First-principles data

We ran DFT (PBEsol) on the (110) surface of BaPdGa (P2₁3) (9.6-Å-thick slab) and found that its DOS near EF (about ±0.2 eV) is 0.645 states/eV per atom.